Calculated properties

| compound | symmetry | system | method | remark | result |
|---|---|---|---|---|---|
| zinc blende Si0.5Ge0.5 | - | Si self-interstitial (Si_i), an ordered alloy, charge +1, spin 1/2, about C1 symmetry, nucleus: Si with 3 Ge at 2.35 to 2.49 Å and 1 Si at 2.41 Å, with the most spin | PBEsol on HSE06 geometries | this charge is never the stable one; sensitive to the k-mesh | integrated spin magnetization in the atom's Voronoi volume 0.195 electrons |
| the reaction SiH3OCH(CH2N(CH3)2)(CH3)* → dmap* + SiH3* on Si-terminated NiSi2(111) | - | dmap: 1-dimethylamino-2-propoxide | harmonic transition-state theory on r2SCAN+rVV10//rev-vdW-DF2 | the same calculation in rev-vdW-DF2 missed its lab check on barriers; it probably has a faster way to split | decadic logarithm of the forward rate coefficient in s⁻¹ at 200 °C 6.8; decadic logarithm of the forward rate coefficient in s⁻¹ at 300 °C 7.6; decadic logarithm of the forward rate coefficient in s⁻¹ at 400 °C 8.2; log10 of the site-normalized backward rate constant in s⁻¹ at unit coverages, 300 °C -2.8; log10 of the fraction of gas-phase collisions with the surface that lead to reaction at 300 °C -2.4 |
| fluorinated rutile GeO2(110) surface with 5.6 terminal and 5.6 bridging F atoms per nm² | - | etch step *GeF + *O + HF(g) + H2O(g) → *GeF-F + *O-H + H2O(g) (HF splitting its H-F bond over GeF and O, with H2O as the proton's relay), surface area of 1.07 nm² per cell | HSE06-D3(BJ)//r2SCAN+rVV10 | not checked against measurements; sensitive to the slab's thickness | joint adsorption energy of both molecules prior to reaction, with negative values for bound states -0.82 eV |
| the gas-phase dissociation Ni(CO)3(SMe2) → Ni(CO)2(SMe2) + CO | - | - | r2SCAN-D4//ωB97X-D3(BJ) | not checked against measurements | BDE at 0 K 1.38 eV |
| amorphous InGaZnO4 | - | Zn atom (bonded to 4 O; 3.64 Å from the defect) at an O vacancy holding two H (charge 0; as two H on metals; the missing O was bonded to 3 In and 1 Zn; nearest metals Zn at 1.9 Å, In at 2.2 Å, In at 2.2 Å, In at 2.3 Å and Zn at 3.0 Å) | LAK on r2SCAN geometries | such values missed their lab check; a learned potential made the glass | ⁶⁷Zn NMR quadrupolar coupling parameter C_Q 49.8 MHz |
| TaN | P-62m | one O atom captured by the N monovacancy | r2SCAN | not checked against measurements | base-10 logarithm of the number of vacancies per host atom needed to bind half of the oxygen atoms at 100 °C -27.7; base-10 logarithm of the number of vacancies per host atom needed to bind half of the oxygen atoms at 400 °C -15.6; base-10 logarithm of the number of vacancies per host atom needed to bind half of the oxygen atoms at 800 °C -10.1 |
| aqueous species SbF5²⁻ | - | distorted SPY-5, singlet | ωB97M-V/SMD//B3LYP-D4 with no outer waters | - | WBI_min(Sb–F) 0.38; WBI_max(Sb–F) 0.49 |
| clean germanium (111) surface with a 2×2 array of adatoms | - | reaction Ge2H6(g) → GeH3* + GeH3* (dissociative adsorption; GeH3 goes to the Ge adatom and GeH3 to the Ge rest atom) at an adatom and the nearest rest atom (bare Ge and bare Ge), A = 1.66 nm² per surface cell | transition-state theory on RPBE//r2SCAN+rVV10 | r2SCAN+rVV10 missed its lab check on barriers | log10 of the reaction rate per free site in s⁻¹ from the gas at 1 Torr and 300 °C -8.1; log10 of the reaction rate per free site in s⁻¹ from the gas at 1 Torr and 400 °C -6.5; log10 of the reaction rate per free site in s⁻¹ from the gas at 1 Torr and 500 °C -5.4 |
| layered hexagonal (held flat) Al0.83Sc0.17N with O on 6.25% of anion sites and compensating vacancies on 2.08% of cation sites | - | stress-free, Al39Sc8N45O3 SQS supercell, one configuration | r2SCAN+rVV10 | not checked against measurements | energy relative to the wurtzite phase 134.9 meV per formula unit |
| gaseous Ru(CO)3(py)⁺ | - | doublet, cation of: tricarbonyl(pyridine)ruthenium | ωB97X-D3(BJ) | - | net atomic charge of ruthenium in the Hirshfeld scheme 0.35 e; least positive Hirshfeld partial charge among the CO ligands 0.05 e; most positive Hirshfeld fragment charge of any coordinated CO 0.12 e; Hirshfeld charge on the pyridine ligand 0.36 e; Hirshfeld ρs(Ru) 0.97; lowest integrated Hirshfeld spin density on a single carbonyl ligand 0.00 |
| an N vacancy with added F near the interface of SiO2 on the polar faces of GaN | - | 1.3 Å into the GaN from interface 1, the Ga face, (0001), of GaN against SiO2 | HSE06 | one site in one model; the defect moves or rebonds away from this site; includes a wider rearrangement of the stack; its rebonding leaves an atom further out short of a bond; its depth differs with its charge; not checked against measurements | binding energy (positive if bound) relative to interstitial F 4.9 Å into the GaN (Fermi level at mid-gap of GaN) 3.75 eV |
| interstitial H near the interface of amorphous HfO2 on amorphous InGaZnO4 | - | 1.9 Å into the amorphous InGaZnO4 from interface 1, bonded to 1 O at charge +1, bonded to 1 O at charge -1 | HSE06 | one site in one model; the H stays a proton, with its electrons on the stack's own atoms | net spin moment of the cell at charge -1 0.00 μ_B; nearest-neighbour distance of the H atom (H–O), q = -1 1.014 angstrom; partial charge of the hydrogen atom from intrinsic atomic orbitals, charge state -1 0.36 e |